Simulation summary

At the OFR2 level, a Nb-for-Ta substitution in tetragonal Ru2 Ta1 Ti3 (P4/mmm, tetragonal) (substitution level 1/4) (remark: doubtful: it includes the strain energy of another functional's geometry) shows a substitution energy of 0.00 eV.

According to PBEsol, a Pb-for-Ga substitution (5-fold site) in orthorhombic Ga3 La2 Ni1 Pt4 (C222, orthorhombic) (substitution level 1/9) has a substitution energy of 1.45 eV.

At the PBEsol level, a Co-for-Fe substitution in monoclinic FeAsO₄ (substitution level 1/8) (remark: not the ground state) shows a substitution energy of 1.49 eV.

According to HSE06, a Sn-for-Ti substitution in corundum-type Ti₂O₃ (substitution level 1/16) (remark: doubtful: it includes the strain energy of another functional's geometry) has a substitution energy of 6.21 eV.

At the PET-OMat-S (machine-learned potential) level, a P-for-As substitution in scheelite-type LaAsO₄ (substitution level 1/10) shows a substitution energy of -3.59 eV.

According to AM05, Pt substituting for Ni in NiIn2Te4 (I-4) (1 in 5) (remark: doubtful: it includes the strain energy of another functional's geometry) has a substitution energy of 0.04 eV.

According to MS-B86bl, Sb substituting for Sn in chalcopyrite CdSnAs2 (I-42d) (1 in 8) (remark: doubtful) has a substitution energy of 0.86 eV.

According to vdW-DF-C09, a Pd-for-Nb substitution in trigonal Nb1 S1 (P-3m1, trigonal) (substitution level 1/18) (remark: doubtful: it includes the strain energy of another functional's geometry) has a substitution energy of 1.44 eV.

According to PBEsol, a Zr-for-Y substitution in monoclinic Al3 Si2 Y2 (C2/m, monoclinic) (substitution level 1/8) has a substitution energy of 0.19 eV.

At the optB86b-vdW level, a Pt-for-Ir substitution in hexagonal Ir1 Sb1 (P6₃/mmc, hexagonal) (substitution level 1/24) (remark: doubtful: it includes the strain energy of another functional's geometry) shows a substitution energy of -0.49 eV.

According to AM05, an Al-for-Sn substitution (6-fold site) in monoclinic Ni3 Sn2 (C2/m, monoclinic) (substitution level 1/12) (remark: doubtful: it includes the strain energy of another functional's geometry) has a substitution energy of -0.37 eV.

At the optB88-vdW level, Sc substituting for Zr (site 3 of 3) in Zr3SSe3Te2 (P3m1) (1 in 12) (remark: doubtful: it includes the strain energy of another functional's geometry) shows a substitution energy of -0.24 eV.

According to mBEEF, Ti substituting for Sc (next to 6 S) in Sc4SeS3 (Pm-3m) (1 in 16) (remark: doubtful) has a substitution energy of 1.55 eV.

According to r²SCAN+SOC, a Ge-for-Ga substitution (5-fold site) in orthorhombic Al4 Ca2 Cu1 Ga3 (C222, orthorhombic) (substitution level 1/9) (remark: doubtful: it includes the strain energy of another functional's geometry) has a substitution energy of 0.13 eV.

According to r²SCAN+D3(BJ)-ATM, Ca substituting for Ga (4-fold site) in beta-Ga2O3 (C2/m) (1 in 12) has a substitution energy of 1.24 eV.

At the PBEsol level, a vanadium-for-Cr substitution in monoclinic C2 Cr1 Sc2 (C2/m, monoclinic) (substitution level 1/6) shows a substitution energy of -0.19 eV.

At the HSE06 level, Ag substituting for Pd in Pt9Pd2Sb (P4/mmm) (1 in 8) shows a substitution energy of 0.05 eV.

According to r2SCAN, a Si-for-Ti substitution in CsCl-type TiRu (substitution level 1/16) has a substitution energy of -0.21 eV.

According to r2SCAN, a Ga-for-Ge substitution (site 4 of 6) in monoclinic ordered Ge₀.₇₅Si₀.₂₅ (P2₁/m, monoclinic) (substitution level 1/24) has a substitution energy of 0.24 eV.

According to r²SCAN+rVV10, a Pb-for-In substitution in tetragonal In1 Sn1 Zr2 (P4/mmm, tetragonal) (substitution level 1/8) has a substitution energy of 0.56 eV.

At the SevenNet-l3i5 (machine-learned potential) level, a Ru-for-Ir substitution in cubic Al1 Co1 Ir1 Ti1 (F-43m, cubic) (substitution level 1/8) shows a substitution energy of 0.32 eV.

According to r2SCAN, a Pb-for-Al substitution (next to 4 Co and 4 Fe) in tetragonal Al4 Co1 Fe3 (P4/mmm, tetragonal) (substitution level 1/16) (remark: doubtful: it includes the strain energy of another functional's geometry) has a substitution energy of 3.47 eV.

According to HSE06, a Ge-for-Pb substitution in monoclinic O7 Pb1 Ti3 (P2₁/m, monoclinic) (substitution level 1/4) (remark: doubtful: it includes the strain energy of another functional's geometry) has a substitution energy of 0.56 eV.

According to r²SCAN+SOC, a Si-for-B substitution (next to 3 As and 1 P) in trigonal As1 B3 In3 P5 (P3m1, trigonal) (substitution level 1/9) has a substitution energy of -0.28 eV.